Relaxed structures from a DFT study of O on Si's site at the 90° Shockley partial in Si (Fd-3m)

They can include metastable forms and reference structures, such as a clean host or a free molecule. Learned potentials proposed many of the starting structures, and made any amorphous part.

The defect in the dipole's cell (OSi575), relaxed in r2SCAN:
576
Lattice="18.8602 -18.9094 0.0129 21.0645 18.9094 -0.0214 0 0 15.3992" pbc="T T T"
Si 19.639 -16.149 0.017
Si 21.828 -15.347 0.02
Si 15.071 -12.999 0.011
Si 21.738 -12.99 0.017
Si 17.293 -12.202 0.016
Si 23.923 -12.161 0.019
Si 10.549 -9.871 0.013
Si 17.265 -9.836 0.013
Si 23.899 -9.82 0.018
Si 19.493 -9.05 0.013
Si 26.108 -9.043 0.004
Si 19.523 -6.689 0.014
Si 26.132 -6.707 0.023
Si 8.258 -5.884 0.009
Si 15.073 -5.894 0.006
Si 21.753 -5.901 0.013
Si 15.175 -3.526 0.003
Si 3.671 -2.757 0.017
Si 17.454 -2.756 -0.001
Si 17.743 -0.405 0.01
Si 1.076 0.396 0.026
Si 20.261 2.747 0.002
Si 34.012 2.697 0.004
Si 7.339 2.795 0.004
Si 13.742 2.902 0.02
Si 29.336 3.401 0.02
Si 22.512 3.539 -0.004
Si 36.221 3.545 -0.001
Si 15.954 3.606 0.008
Si 29.363 5.807 0.008
Si 16.015 5.94 0.014
Si 22.618 5.899 -0.001
Si 31.607 6.634 -0.007
Si 11.646 6.743 -0.004
Si 18.226 6.71 0.004
Si 24.864 6.671 -0.004
Si 24.893 9.04 -0.002
Si 11.647 9.064 0.017
Si 18.247 9.057 0.009
Si 13.853 9.82 0.038
Si 20.454 9.849 -0.002
Si 27.128 9.824 0.01
Si 20.418 12.205 -0.004
Si 27.102 12.202 -0.001
Si 16.022 12.941 -0.002
Si 22.626 12.995 -0.008
Si 22.525 15.354 -0.012
Si 28.35 -5.959 0.09
Si 28.404 -3.619 0.07
Si 3.344 -0.397 0.079
Si 7.628 0.43 0.073
Si 13.838 12.15 0.08
Si 30.609 -2.885 0.16
Si 13.349 0.618 0.264
Si 31.126 -0.635 0.642
Si 11.134 0.621 1.257
Si 33.329 -0.613 1.652
Si 11.723 -3.422 1.806
Si 23.325 0.38 1.846
Si 10.578 2.873 1.764
Si 16.321 -16.149 1.937
Si 18.522 -15.346 1.942
Si 18.422 -12.989 1.939
Si 25.023 -12.959 1.93
Si 13.898 -12.257 1.935
Si 20.63 -12.198 1.94
Si 13.895 -9.863 1.928
Si 20.599 -9.841 1.937
Si 27.188 -9.823 1.925
Si 16.136 -9.061 1.939
Si 9.432 -9.045 1.939
Si 22.807 -9.042 1.943
Si 16.171 -6.683 1.941
Si 22.837 -6.693 1.939
Si 9.436 -6.638 1.928
Si 18.419 -5.905 1.939
Si 25.053 -5.913 1.942
Si 11.689 -5.823 1.869
Si 25.147 -3.563 1.923
Si 4.824 -3.535 1.949
Si 18.543 -3.542 1.927
Si 33.745 -2.9 1.931
Si 20.805 -2.755 1.905
Si 14.064 -2.696 1.909
Si 21.054 -0.402 1.902
Si 27.614 -0.437 1.859
Si 37.698 0.399 1.905
Si 23.626 2.73 1.904
Si 4.074 2.761 1.936
Si 16.967 2.757 1.938
Si 32.732 3.38 1.922
Si 19.194 3.546 1.931
Si 25.925 3.462 1.883
Si 6.225 3.608 1.909
Si 12.711 3.734 1.928
Si 25.994 5.847 1.901
Si 32.722 5.796 1.915
Si 19.296 5.902 1.931
Si 12.734 6.041 1.945
Si 28.253 6.615 1.947
Si 14.951 6.736 1.942
Si 21.521 6.696 1.924
Si 8.342 6.766 1.873
Si 28.268 9.019 1.931
Si 21.553 9.057 1.926
Si 17.152 9.848 1.935
Si 23.779 9.844 1.921
Si 17.118 12.191 1.936
Si 23.751 12.21 1.921
Si 19.307 12.989 1.924
Si 25.976 13.007 1.924
Si 19.186 15.339 1.902
Si 21.376 16.141 1.907
Si 21.071 18.501 1.921
Si 29.407 -9.107 1.957
Si 29.409 -6.794 1.992
Si 31.599 -6.022 2.04
Si 27.354 -2.789 1.963
Si 7.051 -2.706 1.957
Si 14.53 -0.364 2.012
Si 4.474 0.413 2.001
Si 16.75 0.402 1.959
Si 30.385 2.635 2.015
Si 14.956 9.062 1.957
Si 31.581 -3.699 2.099
Si 6.789 -0.338 2.108
Si 29.81 0.328 2.302
Si 11.234 -0.337 3.466
Si 34.245 0.333 3.668
Si 26.511 0.373 3.746
Si 9.467 3.687 3.701
Si 12.779 -9.031 3.846
Si 12.797 -6.63 3.825
Si 21.854 -3.548 3.845
Si 24.075 -2.757 3.838
Si 10.66 -2.646 3.754
Si 24.295 -0.404 3.811
Si 36.558 -0.419 3.779
Si 1.095 0.402 3.843
Si 20.277 2.745 3.849
Si 33.985 2.7 3.822
Si 13.681 2.796 3.841
Si 22.529 3.534 3.833
Si 36.209 3.529 3.832
Si 22.631 5.899 3.84
Si 9.45 6.011 3.777
Si 31.61 6.631 3.849
Si 24.88 6.673 3.827
Si 24.911 9.052 3.836
Si 27.151 9.853 3.849
Si 27.145 12.248 3.844
Si 22.615 12.984 3.846
Si 22.496 15.34 3.841
Si 18.103 16.145 3.837
Si 19.644 -16.147 3.868
Si 21.83 -15.342 3.872
Si 15.065 -13.013 3.856
Si 21.734 -12.991 3.866
Si 17.289 -12.213 3.861
Si 23.926 -12.193 3.864
Si 10.55 -9.873 3.86
Si 23.891 -9.85 3.864
Si 17.265 -9.848 3.86
Si 19.49 -9.059 3.862
Si 26.09 -9.068 3.854
Si 19.526 -6.699 3.859
Si 26.094 -6.742 3.869
Si 28.307 -6.04 3.896
Si 15.06 -5.867 3.865
Si 21.75 -5.903 3.861
Si 8.321 -5.805 3.862
Si 28.333 -3.736 3.859
Si 34.816 -3.613 3.884
Si 15.143 -3.489 3.867
Si 8.308 -3.388 3.854
Si 3.638 -2.768 3.864
Si 17.445 -2.743 3.86
Si 3.328 -0.406 3.87
Si 17.73 -0.393 3.918
Si 13.43 0.435 3.906
Si 20.002 0.393 3.864
Si 26.986 2.697 3.857
Si 7.294 2.896 3.861
Si 15.902 3.555 3.861
Si 29.358 5.814 3.906
Si 15.991 5.906 3.867
Si 18.207 6.69 3.856
Si 11.642 6.775 3.87
Si 18.233 9.041 3.858
Si 11.64 9.092 3.89
Si 13.859 9.811 3.89
Si 20.442 9.838 3.853
Si 13.846 12.131 3.925
Si 20.408 12.196 3.852
Si 16.02 12.955 3.871
Si 30.463 -2.876 4.02
Si 29.324 3.415 3.963
Si 7.702 0.605 4.126
Si 29.905 -0.623 4.511
Si 9.907 0.612 5.128
Si 27.689 -0.608 5.491
Si 10.444 2.858 5.636
Si 11.715 -3.432 5.738
Si 27.293 -2.885 5.742
Si 33.409 -0.433 5.705
Si 37.689 0.392 5.701
Si 8.356 6.756 5.726
Si 21.095 18.51 5.742
Si 16.298 -16.157 5.784
Si 18.506 -15.356 5.792
Si 18.414 -12.997 5.79
Si 25.023 -12.94 5.803
Si 13.942 -12.207 5.781
Si 20.623 -12.205 5.792
Si 13.919 -9.83 5.77
Si 20.591 -9.849 5.79
Si 27.195 -9.821 5.777
Si 22.798 -9.055 5.787
Si 29.397 -9.05 5.822
Si 9.431 -9.049 5.786
Si 16.155 -9.045 5.783
Si 16.189 -6.677 5.78
Si 22.823 -6.709 5.789
Si 29.394 -6.731 5.849
Si 9.435 -6.646 5.784
Si 31.601 -6.004 5.85
Si 18.436 -5.902 5.786
Si 25.032 -5.935 5.79
Si 11.683 -5.83 5.762
Si 4.81 -3.552 5.778
Si 25.091 -3.6 5.768
Si 18.55 -3.544 5.781
Si 20.805 -2.751 5.783
Si 33.698 -2.794 5.785
Si 7.022 -2.708 5.77
Si 14.027 -2.693 5.816
Si 21.07 -0.4 5.784
Si 4.314 0.409 5.821
Si 16.594 0.407 5.843
Si 23.306 0.403 5.761
Si 16.957 2.749 5.786
Si 4.079 2.774 5.785
Si 23.603 2.752 5.771
Si 19.194 3.537 5.773
Si 25.875 3.531 5.762
Si 32.858 3.504 5.78
Si 6.235 3.634 5.805
Si 12.653 3.604 5.771
Si 19.297 5.897 5.777
Si 25.973 5.894 5.767
Si 32.786 5.878 5.77
Si 12.693 5.956 5.794
Si 14.914 6.697 5.795
Si 21.526 6.684 5.769
Si 28.232 6.657 5.802
Si 14.933 9.034 5.814
Si 21.555 9.046 5.772
Si 28.26 9.044 5.782
Si 17.139 9.821 5.787
Si 23.782 9.827 5.767
Si 17.113 12.164 5.787
Si 23.749 12.195 5.767
Si 19.298 12.988 5.777
Si 25.97 12.991 5.768
Si 19.186 15.345 5.78
Si 21.38 16.144 5.774
Si 31.58 -3.684 5.888
Si 6.524 -0.371 5.885
Si 14.269 -0.331 5.948
Si 30.634 2.675 5.876
Si 31.224 0.366 6.157
Si 9.813 -0.37 7.312
Si 26.774 0.347 7.501
Si 10.409 -2.68 7.596
Si 24.463 -0.407 7.624
Si 34.51 0.365 7.597
Si 27.027 2.699 7.644
Si 9.465 3.688 7.595
Si 19.642 -16.146 7.718
Si 21.83 -15.343 7.721
Si 15.074 -12.996 7.713
Si 21.742 -12.984 7.717
Si 17.296 -12.199 7.717
Si 23.926 -12.151 7.719
Si 10.551 -9.866 7.713
Si 17.269 -9.833 7.715
Si 23.906 -9.808 7.716
Si 12.787 -9.052 7.696
Si 19.497 -9.045 7.717
Si 26.11 -9.018 7.698
Si 12.817 -6.665 7.674
Si 19.535 -6.685 7.717
Si 26.14 -6.679 7.718
Si 8.259 -5.884 7.708
Si 15.074 -5.894 7.705
Si 21.766 -5.891 7.718
Si 34.74 -3.625 7.725
Si 8.183 -3.509 7.697
Si 15.176 -3.527 7.704
Si 21.895 -3.535 7.713
Si 28.353 -3.53 7.719
Si 3.672 -2.757 7.719
Si 17.453 -2.756 7.704
Si 24.144 -2.75 7.719
Si 17.743 -0.406 7.711
Si 36.718 -0.411 7.661
Si 1.078 0.399 7.727
Si 19.982 0.397 7.689
Si 20.263 2.746 7.703
Si 34.015 2.702 7.71
Si 7.341 2.799 7.706
Si 13.744 2.899 7.723
Si 29.338 3.422 7.738
Si 22.514 3.539 7.699
Si 36.224 3.548 7.702
Si 15.956 3.605 7.709
Si 29.366 5.821 7.716
Si 16.017 5.941 7.716
Si 22.619 5.898 7.7
Si 9.44 6.014 7.656
Si 31.611 6.642 7.694
Si 18.228 6.71 7.704
Si 24.865 6.67 7.701
Si 11.631 6.791 7.717
Si 24.894 9.039 7.7
Si 18.247 9.056 7.71
Si 13.842 9.829 7.739
Si 20.456 9.848 7.699
Si 27.129 9.824 7.71
Si 20.418 12.204 7.699
Si 27.102 12.202 7.699
Si 16.007 12.951 7.703
Si 22.628 12.993 7.694
Si 22.528 15.353 7.693
Si 18.056 16.131 7.707
Si 28.338 -5.872 7.754
Si 30.579 -2.864 7.83
Si 3.345 -0.396 7.781
Si 7.628 0.434 7.773
Si 11.617 9.131 7.752
Si 13.82 12.156 7.764
Si 13.35 0.616 7.964
Si 31.13 -0.622 8.336
Si 11.135 0.62 8.956
Si 33.32 -0.601 9.355
Si 11.722 -3.423 9.506
Si 27.607 -0.447 9.518
Si 10.578 2.872 9.464
Si 16.326 -16.143 9.639
Si 18.528 -15.339 9.643
Si 18.429 -12.981 9.64
Si 25.03 -12.942 9.63
Si 13.897 -12.256 9.635
Si 20.638 -12.186 9.64
Si 13.895 -9.863 9.628
Si 20.613 -9.829 9.639
Si 27.19 -9.789 9.624
Si 16.135 -9.061 9.639
Si 9.432 -9.044 9.64
Si 22.824 -9.019 9.643
Si 16.171 -6.684 9.641
Si 22.868 -6.668 9.642
Si 9.436 -6.638 9.629
Si 18.419 -5.905 9.638
Si 25.083 -5.854 9.639
Si 11.688 -5.823 9.569
Si 4.829 -3.535 9.648
Si 18.535 -3.542 9.639
Si 25.292 -3.51 9.627
Si 20.791 -2.753 9.626
Si 14.062 -2.699 9.608
Si 21.052 -0.401 9.606
Si 23.323 0.382 9.551
Si 37.704 0.405 9.611
Si 23.624 2.732 9.611
Si 4.079 2.769 9.635
Si 16.969 2.756 9.638
Si 32.732 3.38 9.625
Si 19.195 3.545 9.63
Si 25.92 3.473 9.605
Si 6.229 3.621 9.61
Si 12.711 3.738 9.626
Si 32.721 5.796 9.615
Si 19.299 5.901 9.629
Si 25.991 5.854 9.616
Si 12.732 6.047 9.641
Si 14.949 6.742 9.641
Si 21.523 6.695 9.625
Si 8.346 6.792 9.576
Si 28.268 9.023 9.633
Si 21.556 9.055 9.626
Si 17.151 9.849 9.634
Si 23.781 9.842 9.623
Si 17.11 12.192 9.634
Si 23.754 12.209 9.622
Si 19.303 12.989 9.625
Si 25.978 13.007 9.624
Si 19.194 15.34 9.615
Si 21.383 16.145 9.615
Si 21.077 18.506 9.625
Si 29.368 -8.973 9.698
Si 29.349 -6.604 9.746
Si 31.59 -6.017 9.727
Si 33.629 -2.898 9.677
Si 27.551 -2.785 9.746
Si 7.054 -2.704 9.655
Si 14.531 -0.369 9.711
Si 4.478 0.419 9.7
Si 16.75 0.401 9.66
Si 30.388 2.62 9.725
Si 28.252 6.621 9.653
Si 14.952 9.069 9.655
Si 31.42 -3.713 9.819
Si 6.791 -0.336 9.807
Si 29.789 0.312 9.99
Si 11.234 -0.338 11.164
Si 26.52 0.33 11.425
Si 34.24 0.335 11.367
Si 9.468 3.69 11.399
Si 12.777 -9.033 11.545
Si 12.794 -6.632 11.524
Si 21.886 -3.55 11.542
Si 24.126 -2.776 11.514
Si 10.659 -2.647 11.454
Si 24.301 -0.42 11.508
Si 36.554 -0.415 11.477
Si 1.102 0.412 11.543
Si 33.987 2.701 11.522
Si 13.684 2.789 11.531
Si 22.527 3.536 11.536
Si 36.21 3.531 11.532
Si 22.631 5.9 11.543
Si 9.45 6.016 11.472
Si 31.607 6.627 11.549
Si 24.879 6.675 11.537
Si 24.911 9.053 11.542
Si 20.409 12.194 11.548
Si 27.146 12.249 11.544
Si 22.617 12.985 11.544
Si 22.509 15.342 11.539
Si 18.079 16.146 11.532
Si 19.655 -16.135 11.567
Si 21.843 -15.325 11.571
Si 15.065 -13.012 11.555
Si 21.752 -12.967 11.565
Si 17.289 -12.212 11.561
Si 23.948 -12.154 11.563
Si 10.548 -9.876 11.56
Si 17.266 -9.847 11.559
Si 23.932 -9.796 11.564
Si 19.492 -9.057 11.56
Si 26.145 -8.985 11.556
Si 19.527 -6.698 11.557
Si 26.156 -6.622 11.579
Si 15.057 -5.869 11.564
Si 21.753 -5.902 11.556
Si 8.322 -5.805 11.562
Si 34.783 -3.614 11.576
Si 15.135 -3.491 11.569
Si 8.309 -3.388 11.553
Si 3.647 -2.766 11.562
Si 17.433 -2.743 11.564
Si 3.332 -0.403 11.569
Si 17.728 -0.393 11.619
Si 13.431 0.43 11.602
Si 20 0.395 11.565
Si 20.275 2.747 11.551
Si 26.99 2.665 11.566
Si 7.295 2.898 11.559
Si 15.903 3.555 11.558
Si 29.356 5.809 11.606
Si 15.993 5.907 11.563
Si 18.208 6.689 11.553
Si 11.638 6.789 11.557
Si 18.236 9.039 11.553
Si 11.633 9.113 11.572
Si 13.855 9.821 11.588
Si 20.444 9.838 11.551
Si 27.151 9.855 11.55
Si 13.831 12.141 11.625
Si 16.009 12.955 11.568
Si 30.075 -3.053 11.711
Si 29.32 3.405 11.663
Si 28.353 -5.784 11.759
Si 7.703 0.607 11.824
Si 29.851 -0.73 12.169
O 28.556 -4.038 12.292
Si 9.907 0.612 12.826
Si 27.675 -0.754 13.137
Si 10.445 2.856 13.331
Si 25.18 -3.659 13.411
Si 11.711 -3.433 13.439
Si 27.458 -3.094 13.398
Si 33.621 -2.809 13.447
Si 33.391 -0.446 13.393
Si 37.688 0.394 13.397
Si 8.355 6.756 13.42
Si 21.096 18.513 13.437
Si 16.299 -16.156 13.481
Si 18.508 -15.356 13.49
Si 18.414 -12.997 13.489
Si 25.024 -12.937 13.501
Si 13.934 -12.217 13.48
Si 20.623 -12.207 13.49
Si 20.59 -9.853 13.488
Si 13.913 -9.837 13.469
Si 27.196 -9.82 13.474
Si 9.429 -9.051 13.486
Si 22.798 -9.062 13.487
Si 29.4 -9.077 13.516
Si 16.15 -9.05 13.481
Si 16.184 -6.68 13.478
Si 22.803 -6.723 13.488
Si 9.434 -6.648 13.484
Si 25.011 -5.971 13.5
Si 18.431 -5.905 13.481
Si 11.682 -5.832 13.462
Si 31.471 -3.689 13.531
Si 4.813 -3.552 13.478
Si 18.55 -3.546 13.475
Si 20.808 -2.753 13.465
Si 7.024 -2.708 13.47
Si 14.022 -2.693 13.517
Si 21.072 -0.403 13.482
Si 4.316 0.411 13.52
Si 16.592 0.408 13.543
Si 23.311 0.395 13.455
Si 23.602 2.745 13.47
Si 4.08 2.777 13.483
Si 16.955 2.75 13.484
Si 19.191 3.539 13.473
Si 25.878 3.509 13.462
Si 32.846 3.482 13.477
Si 6.236 3.636 13.502
Si 12.656 3.593 13.457
Si 12.7 5.941 13.468
Si 19.296 5.898 13.476
Si 25.976 5.879 13.471
Si 32.776 5.862 13.47
Si 14.915 6.697 13.489
Si 21.524 6.686 13.469
Si 28.23 6.654 13.501
Si 14.936 9.035 13.507
Si 21.555 9.047 13.472
Si 28.259 9.042 13.482
Si 17.143 9.817 13.48
Si 23.781 9.831 13.468
Si 17.116 12.158 13.477
Si 23.748 12.197 13.466
Si 19.3 12.988 13.47
Si 25.97 12.992 13.467
Si 19.194 15.346 13.458
Si 21.387 16.148 13.462
Si 29.421 -6.761 13.58
Si 31.613 -6.007 13.575
Si 6.525 -0.372 13.583
Si 14.267 -0.33 13.647
Si 30.624 2.625 13.557
Si 31.184 0.289 13.824
Si 9.813 -0.37 15.011
Si 26.786 0.253 15.184
Si 10.408 -2.679 15.297
Si 24.461 -0.425 15.319
Si 34.497 0.36 15.284
Si 27.036 2.639 15.326
Si 9.464 3.681 15.291
Si 9.441 6.005 15.349
Si 12.785 -9.055 15.395
Si 12.816 -6.667 15.374
Si 34.754 -3.637 15.36
Si 8.182 -3.509 15.398
Si 21.908 -3.545 15.377
Si 24.171 -2.769 15.351
Si 36.709 -0.413 15.351
Si 19.982 0.397 15.386
Si 18.062 16.13 15.371
